Simulation summary

When rhombohedral NiCoSi₄ in R-3m is calculated with DFT-PBE, the formation energy per atom is -0.4 eV per atom.

When rhombohedral AgInOS in R3m is calculated with DFT-PBEsol, the lowest optical phonon frequency at Γ (imaginary shown as negative) is 58.70 cm^-1.